{"formula": "Li2Pb2S3", "sg": "C2/m, monoclinic", "xc": "PET-OMAD-S (machine-learned potential)", "energy of formation [eV per atom]": -0.87}
{"formula": "CdZn5S4Te2", "sg": "Cm", "xc": "OFR2", "remark": "doubtful: it includes the strain energy of another functional's geometry", "energy of formation [eV per atom]": -0.69}
{"formula": "Cd6S5Te", "sg": "Cm, monoclinic", "xc": "DFT (PBEsol)", "energy of formation [eV per atom]": -0.58}
{"formula": "AgGaSiSe4", "sg": "I-4, tetragonal", "xc": "DFT (PBEsol)", "energy of formation [eV per atom]": -0.42}
{"formula": "Li3Hg2In3Te8", "sg": "P-4, tetragonal", "xc": "r2SCAN meta-GGA", "energy of formation [eV per atom]": -0.63}
{"formula": "Pb4CdSe2Te3", "sg": "R3m", "xc": "DFT-LDA", "energy of formation [eV per atom]": -0.40}
{"formula": "Sr2Ca4TeSe4S", "sg": "C2, monoclinic", "xc": "optB86b-vdW", "remark": "doubtful: it includes the strain energy of another functional's geometry", "energy of formation [eV per atom]": -2.07}
{"formula": "AgGaSeTe", "sg": "I212121", "xc": "vdW-DF3-opt2", "energy of formation [eV per atom]": -0.29}
{"formula": "Zr3S2Se4", "sg": "P-3m1, trigonal", "xc": "DFT-LDA", "remark": "doubtful: it includes the strain energy of another functional's geometry", "energy of formation [eV per atom]": -1.44}
{"formula": "ordered Ga2CS0.5Se0.5", "sg": "I-4, tetragonal", "xc": "DFT (PBEsol)", "energy of formation [eV per atom]": -0.13}
{"formula": "CaLaAgCu", "sg": "F-43m", "xc": "r2SCAN-L", "energy of formation [eV per atom]": -0.20}
{"formula": "SrCo2Pb2", "sg": "I4/mmm, tetragonal", "xc": "DFT-LDA", "energy of formation [eV per atom]": 0.03}
{"formula": "ordered Mg0.25Cd0.25Zn0.5Se", "sg": "I-42m, tetragonal", "xc": "HSE06 hybrid DFT", "energy of formation [eV per atom]": -0.97}
{"formula": "WRh", "sg": "P4/mmm, tetragonal", "xc": "RPA@r2SCAN", "energy of formation [eV per atom]": -0.15}
{"formula": "ordered AgGe0.5Sn0.5", "sg": "P4/mmm, tetragonal", "xc": "MACE-MPA-0 (machine-learned potential)", "energy of formation [eV per atom]": 0.13}
{"formula": "Sc6Ir3Cu2Ag", "sg": "Immm, orthorhombic", "xc": "r2SCAN meta-GGA", "energy of formation [eV per atom]": -0.75}